First-principles data

At the r2SCAN meta-GGA level, L21 MnCo$_{2}$Al (remark: doubtful: the average over energy may be far from the value at the Fermi level itself, and can even change the other way) shows a density of states within about 0.2 eV of the Fermi level of 0.575 states/eV per atom.